Formula; System; Method; Remark; Dissociation energy at 0 K [eV]
the gas-phase dissociation AsCl2(NHtBu)⁻ → AsCl(NHtBu)⁻ + Cl; -; ωB97M-V//ωB97X-D3(BJ); not checked against measurements; 3.26
gas-phase fragmentation of the CrO2Br⁻ anion to O⁻ and neutral CrOBr; -; ωB97M-V//ωB97X-D3(BJ); "not checked against measurements; unsure, as CCSD(T) disagrees; the double hybrid and the other functionals disagree"; 6.40
the gas-phase dissociation Mo(C4H6)(CO)2⁻ → Mo(CO)2⁻ + 1,3-C4H6; ligand: butadiene; ωB97M-V//ωB97X-D3(BJ); not checked against measurements; 3.21
gas-phase dissociation HfMeCl⁻ → HfMe⁻ + Cl; -; ωB97M-V//ωB97X-D3(BJ); not checked against measurements; 6.00
the gas-phase dissociation AsO2⁻ → AsO⁻ + O; -; ωB97M-V//ωB97X-D3(BJ); not checked against measurements; 5.79
gas-phase dissociation Mg(NMe2)2⁻ → Mg(NMe2) + NMe2⁻; -; ωB97M-V//ωB97X-D3(BJ); not checked against measurements; 2.79
the gas-phase dissociation CuHCl⁻ → CuH⁻ + Cl; -; ωB97M-V//ωB97X-D3(BJ); "not checked against measurements; the double hybrid and the other functionals disagree"; 5.60
reaction AlFI2⁺(g) → AlFI⁺(g) + I(g); -; ωB97M-V//ωB97X-D3(BJ); not checked against measurements; 1.31
the gas-phase dissociation GaMeI2⁻ → GaMeI⁻ + I; -; ωB97M-V//ωB97X-D3(BJ); not checked against measurements; 2.32
gas-phase dissociation HfCpH3⁻ → HfH3 + Cp⁻; -; ωB97M-V//ωB97X-D3(BJ); not checked against measurements; 3.55
the gas-phase dissociation AcOH⁺ → OAc⁺ (rearranged) + H; parent molecule: acetic acid; ωB97M-V//ωB97X-D3(BJ); not checked against measurements; 1.84
gas-phase dissociation BCl2(NHMe)⁻ → BCl(NHMe) + Cl⁻; -; ωB97M-V//ωB97X-D3(BJ); "not checked against measurements; the ion is at best metastable; a dipole-bound anion wouldn't show in this basis"; 0.97
gas-phase fragmentation of the MoO2S⁻ anion to MoOS⁻ and atomic oxygen; -; ωB97M-V//ωB97X-D3(BJ); "not checked against measurements; unsure, as CCSD(T) disagrees"; 6.73
gas-phase dissociation MoCp(NO)⁻ → MoCp⁻ + NO; -; ωB97M-V//ωB97X-D3(BJ); not checked against measurements; 3.50
reaction RhF3⁺(g) → RhF2⁺(g) + F(g); -; ωB97M-V//ωB97X-D3(BJ); "not checked against measurements; a ground state's spin is unsure"; 1.54
gas-phase dissociation ReO2(OMe)⁺ → ReO(OMe)⁺ + O; -; ωB97M-V//ωB97X-D3(BJ); not checked against measurements; 5.80
gas-phase dissociation RuCpCl⁺ → RuCl + Cp⁺; -; ωB97M-V//ωB97X-D3(BJ); "not checked against measurements; unsure, as CCSD(T) disagrees"; 4.76
the gas-phase dissociation SnH3Cl⁺ → SnH2Cl⁺ + H; -; ωB97M-V//ωB97X-D3(BJ); not checked against measurements; 0.30
gas-phase dissociation Mo(MeCp)(CO)2⁺ → Mo(CO)2⁺ + MeCp; -; ωB97M-V//ωB97X-D3(BJ); "not checked against measurements; a ground state's spin is unsure"; 4.40
the gas-phase dissociation AlBr3(C2H4)⁻ → AlBr2(C2H4)⁻ + Br; -; ωB97M-V//ωB97X-D3(BJ); not checked against measurements; 3.37
gas-phase dissociation ZnEt(NEt2)⁻ → Zn(NEt2) + C2H5⁻; -; ωB97M-V//ωB97X-D3(BJ); "not checked against measurements; the ion is at best metastable"; 2.87
gas-phase dissociation EtOH⁺ → C2H5⁺ + OH; parent molecule: ethanol; ωB97M-V//ωB97X-D3(BJ); not checked against measurements; 1.78
dissociation of MoF5(NH2)⁺ into MoF5 and NH2⁺ in the gas phase; -; ωB97M-V//ωB97X-D3(BJ); not checked against measurements; 2.82
reaction CFClBr⁺(g) → CClBr⁺(g) + F(g); -; ωB97M-V//ωB97X-D3(BJ); not checked against measurements; 5.16